r²SCAN on HSE06 geometries predicts that Al on N's site in wurtzite AlN in P63mc (charge +1, spin 3/2, about C3v symmetry, nucleus: N with 4 Al at 1.86 to 1.91 Å, 3.19 Å from the atom with the most spin, mean of 6 alike) (remark: the sign means little, as η is near 1) has a ¹⁴N NQCC of -0.33 MHz.
DD-PBE0 on HSE06 geometries predicts that a nitrogen–boron divacancy in h-boron nitride in P6₃/mmc (at the measured lattice, charge -1, spin 1/2, about C2v symmetry, nucleus: N with 2 B at 1.39 to 1.40 Å, with the most spin, mean of 2 alike) (remark: the sign means little, as η is near 1) has a ¹⁴N NQCC of -0.86 MHz.
r²SCAN on HSE06 geometries predicts that a complex of H in an interstitial position and a C-for-N substitution in β-trisilicon tetranitride in P6₃/m (charge -1, spin 1/2, on the N site with 3 Si at a mean 1.74 Å, about Cs symmetry, nucleus: N with 3 Si at 1.70 to 1.73 Å, 1.73 Å from the atom with the most spin) (remark: this charge is never the stable one) has a ¹⁴N NQCC of -1.68 MHz and a Voronoi spin population of the atom of 0.075 electrons.
r²SCAN on HSE06 geometries gives an oxygen divacancy in sinoite (disilicon dinitride oxide) (charge -1, spin 1/2, about Cs symmetry, nucleus: N with 3 Si at 1.72 to 1.76 Å, 1.76 Å from the atom with the most spin, mean of 2 alike) a ¹⁴N NQCC of -2.07 MHz and a Voronoi spin population of the atom of 0.029 electrons.
r²SCAN on HSE06 geometries predicts that a Mn-for-Ga substitution in gallium mononitride (charge 0, spin 2, about C3v symmetry, nucleus: N with 3 Ga at 1.92 to 1.96 Å and 1 Mn at 2.00 Å, 2.0 Å from the atom with the most spin, mean of 3 alike) has a ¹⁴N NQCC of -1.14 MHz and a Voronoi spin population of the atom of 0.070 electrons.